formula, space group, case, theory, remark, result
VN, "P6̄m2, #187", "tungsten diffusion by exchange with a vacancy, on the V sublattice, in a pair with one V vacancy", DFT (r2SCAN), not checked against measurements; activation energies built on it missed their lab check, "migration energy along [001] 3.82 eV; upper bound on the barrier to 3D long-range migration, Em 4.06 eV; energy of the highest solute–vacancy exchange transition state above the lowest-energy solute–vacancy pair 3.82 eV"
monoclinic HfO₂, "P2₁/c, #14", "silver diffusing interstitially, path: the lowest for long-range travel, charge +1", DFT (PBEsol), not checked against measurements, migration barrier Em 2.50 eV
diffusion of the Ni vacancy along the coincidence interface of NiAl(110) with bcc Ta(110), -, "2:3 lattice match, 0° rotation, strains of 0.1% and 0.1% in Ta", DFT (PBEsol), the same calculation in r2SCAN missed its lab check; an idealized interface; may depend on the cell's width, "migration energy along [11̄0] 1.97 eV; excess migration barrier over bulk for the easiest direction -1.33 eV; migration barrier in the easiest direction minus the bulk's, plus the segregation energy -1.31 eV"
Rh, Fm-3m, "Si migration by the vacancy mechanism, on Rh's site, paired with a vacancy of Rh", PBEsol on r2SCAN geometries, not checked against measurements, "3D migration barrier 1.37 eV; energy of the highest solute–vacancy exchange transition state above the lowest-energy solute–vacancy pair 0.50 eV; vacancy–solute binding energy, positive for attraction 0.19 eV"
MoSi2, I4/mmm, "Li migration by the vacancy mechanism, on Si's site, paired with a vacancy of Si", DFT (r2SCAN), not checked against measurements; activation energies built on it missed their lab check, "activation energy for migration within the (001) plane 0.45 eV; upper bound on the barrier to 3D long-range migration, Em 1.89 eV; energy of the highest solute–vacancy exchange transition state above the lowest-energy solute–vacancy pair 0.05 eV"
Al3Sc, Pm-3m, "Mg migration by the vacancy mechanism, on Al's site, paired with a vacancy of Al", RPBE on r2SCAN geometries, not checked against measurements; activation energies built on it missed their lab check, 3D migration barrier 0.92 eV; energy of the highest solute–vacancy exchange transition state above the lowest-energy solute–vacancy pair 0.64 eV
monoclinic Ga₂O₃, -, "antimony diffusing interstitially, path: the lowest for long-range travel along one line, charge +3", DFT (r2SCAN), not checked against measurements, migration barrier Em 0.98 eV
Al8Mo3, C2/m, "Al vacancy, cell with β = 101°", RPBE, the same calculation in r2SCAN missed its lab check on diffusion in compounds; the path runs obliquely to this direction, "Em along c 1.02 eV; activation energy for diffusion along c (formation + migration), stoichiometric crystal at 300 °C 2.93 eV"
ZrC, "Fm3̄m, #225", "ruthenium diffusion by exchange with a vacancy, on the Zr sublattice, in a pair with one Zr vacancy", optB86b-vdW on r2SCAN geometries, not checked against measurements; a lower resting form isn't counted; a lower path may be missing; activation energies built on it missed their lab check, 3D migration barrier 4.01 eV; energy of the highest solute–vacancy exchange transition state above the lowest-energy solute–vacancy pair 3.65 eV
Nb, "Im3̄m, #229", ruthenium diffusing interstitially, optB86b-vdW on r2SCAN geometries, not checked against measurements; activation energies built on it missed their lab check, 3D migration barrier 0.10 eV
TaSi₂, "P6₂22, #180", "sodium diffusion by exchange with a vacancy, on the Si sublattice, in a pair with one Si vacancy", PBEsol on r2SCAN geometries, not checked against measurements; activation energies built on it missed their lab check, "migration energy along [001] 1.42 eV; upper bound on the barrier to 3D long-range migration, Em 1.57 eV; energy of the highest solute–vacancy exchange transition state above the lowest-energy solute–vacancy pair 0.09 eV"
TaC, "Fm3̄m, #225", molybdenum diffusing interstitially, PBEsol on r2SCAN geometries, not checked against measurements, 3D migration barrier 0.52 eV; E_sol of Mo at the highest saddle point (μ_Mo = E_bulk) 11.37 eV
Al2La, Fd-3m, Al on La's site paired with one La vacancy, RPBE, the same calculation in r2SCAN missed its lab check on diffusion in compounds, "migration barrier Em 1.33 eV; activation energy for diffusion (formation + migration), stoichiometric crystal at 300 °C 4.15 eV"
Os, "P6₃/mmc, #194", "ruthenium diffusion by exchange with a vacancy, on the Os sublattice, in a pair with one Os vacancy", RPBE on r2SCAN geometries, not checked against measurements, "activation energy for migration within the (001) plane 3.00 eV; upper bound on the barrier to 3D long-range migration, Em 3.15 eV; energy of the highest solute–vacancy exchange transition state above the lowest-energy solute–vacancy pair 2.72 eV; vacancy–solute binding energy, positive for attraction 0.04 eV"
TaB₂, "P6/mmm, #191", "cobalt diffusion by exchange with a vacancy, on the Ta sublattice, in a pair with one Ta vacancy", RPBE on r2SCAN geometries, not checked against measurements; an upper bound; activation energies built on it missed their lab check, "activation energy for migration within the (001) plane 4.42 eV; upper bound on the barrier to 3D long-range migration, Em 6.55 eV; energy of the highest solute–vacancy exchange transition state above the lowest-energy solute–vacancy pair 1.07 eV"
4H-SiC, "P6₃mc, #186", "tin diffusing interstitially, path: the lowest for long-range travel within one plane, charge +2", DFT (PBEsol), not checked against measurements, migration barrier Em 3.29 eV
alpha-GaN, -, "aluminum diffusing interstitially, path: the lowest for long-range travel within one plane, charge +3", DFT (r2SCAN), not checked against measurements, "migration barrier Em 1.25 eV; pressure derivative of the migration barrier, dE_m/dP 6.4 Å3; rate of change of the diffusion barrier with equibiaxial tensile strain in the (001) plane -48 meV/%; (∂Em/∂ε)_min over orientations, uniaxial stress along [100], tension positive -32 meV/%; (∂Em/∂ε)_max over orientations, uniaxial stress along [100], tension positive 16 meV/%"
Al₃Ni, "Pnma, #62", point defect Va_Ni, RPBE, the same calculation in r2SCAN missed its lab check on diffusion in compounds; a lower path may exist, "Em (∥ a) 2.38 eV; activation energy for diffusion along a (formation + migration), stoichiometric crystal at 300 °C 3.36 eV; Em along c 2.38 eV; activation energy for diffusion along c (formation + migration), stoichiometric crystal at 300 °C 3.36 eV"
W, Im-3m, "Al migration by the vacancy mechanism, path: the lowest for long-range travel, on W's site, paired with a vacancy of W", RPBE, -, migration barrier Em 1.88 eV
bcc Mo, -, "carbon diffusing interstitially, path: the lowest for long-range travel", DFT (PBEsol), -, migration barrier Em 1.34 eV
Ti, "P6₃/mmc, #194", "copper diffusion by exchange with a vacancy, on the Ti sublattice, in a pair with one Ti vacancy", PBEsol on r2SCAN geometries, not checked against measurements, "activation energy for migration within the (001) plane 0.86 eV; upper bound on the barrier to 3D long-range migration, Em 1.03 eV; energy of the highest solute–vacancy exchange transition state above the lowest-energy solute–vacancy pair 0.86 eV; vacancy–solute binding energy, positive for attraction 0.06 eV"
the Cu vacancy on fcc Cu(331), -, ideal cut, DFT (PBEsol), the same calculation in r2SCAN missed its lab check on pure metals' adatoms, migration energy along [1̄10] 0.64 eV; defect formation energy plus migration barrier in the [1̄10] direction 0.95 eV; migration energy barrier transverse to [1̄10] 1.36 eV; Ea (E_f + Em) for diffusion across [1̄10] 1.67 eV
HfAl, "Cmcm, #63", point defect Hfᵢ, DFT (r2SCAN), this method missed its lab check on diffusion in compounds; its lowest form is Hf on Al's site plus Al interstitial, "Em (∥ a) 1.66 eV; activation energy for diffusion along a (formation + migration), stoichiometric crystal at 300 °C 5.72 eV; saddle-point energy relative to the unreconstructed defect, along a 1.32 eV; Em along c 1.38 eV; activation energy for diffusion along c (formation + migration), stoichiometric crystal at 300 °C 5.44 eV; diffusion barrier along [001] with the lowest metastable state along the pathway as the energy zero 1.04 eV"
Al₃Ti, "I4/mmm, #139", "point defect Va_Al, Strukturbericht D0_22", DFT (PBEsol), the same calculation in r2SCAN missed its lab check on diffusion in compounds, "Em in the basal plane 0.75 eV; basal-plane diffusion activation energy Q, E_f + Em, stoichiometric composition at 300 °C 3.12 eV; basal-plane migration barrier relative to the lowest metastable state on the path 0.53 eV; Em along c 1.17 eV; activation energy for diffusion along c (formation + migration), stoichiometric crystal at 300 °C 3.54 eV"
diffusion of the Cu self-interstitial in bulk θ-CuAl2, -, -, r2SCAN+rVV10, the same calculation in r2SCAN missed its lab check, migration activation energy 0.76 eV
diffusion of the Ir vacancy in bulk IrAl, -, -, DFT (r2SCAN), this method missed its lab check, migration activation energy 4.77 eV
Ru adatom on the Al-terminated RuAl(111) surface (CsCl structure), -, "bulk-truncated surface, most stable termination", DFT (PBEsol), the same calculation in r2SCAN missed its lab check on pure metals' adatoms; this ideal face wouldn't be stable in equilibrium; uses lower magnetic states in which it wasn't relaxed, "diffusion barrier Em 1.28 eV; diffusion activation energy Q = E_f + Em, stoichiometric crystal at 300 °C 1.61 eV"
diffusion of the Si self-interstitial along the coherent interface of C54 TiSi2(001) with O-terminated α-quartz SiO2(0001), -, "surface unit cell ratio 1:1, rotation angle 0.1°, SiO₂ strain -2.9% and -3.4%, axis convention a < b < c", RPBE, "the same calculation in r2SCAN missed its lab check; an idealized interface; metastable, as the host can rebuild around the defect", "migration energy along [110] 1.15 eV; activation energy for in-plane migration normal to [110] 1.15 eV; excess migration barrier over bulk for the easiest direction 1.07 eV; migration barrier in the easiest direction minus the bulk's, plus the segregation energy -0.35 eV"
MoC, "P6̄m2, #187", copper diffusing interstitially, PBEsol on r2SCAN geometries, not checked against measurements, "activation energy for migration within the (001) plane 2.57 eV; upper bound on the barrier to 3D long-range migration, Em 5.10 eV; E_sol of Cu at the highest saddle point (μ_Cu = E_bulk) 8.39 eV"
Ti₅Si₃, "P6₃/mcm, #193", nickel diffusing interstitially, optB86b-vdW on r2SCAN geometries, not checked against measurements, migration energy along [001] 0.30 eV; 3D migration barrier 2.45 eV; E_sol of Ni at the highest saddle point (μ_Ni = E_bulk) 0.59 eV
monoclinic ZrO₂, "P2₁/c, #14", "zinc diffusing interstitially, path: the lowest for long-range travel within one plane, charge +2", DFT (PBEsol), not checked against measurements, migration barrier Em 2.07 eV
diffusion of the interstitial N in bulk CsCl-type RhAl, -, -, DFT (PBEsol), not checked against measurements, migration activation energy 0.12 eV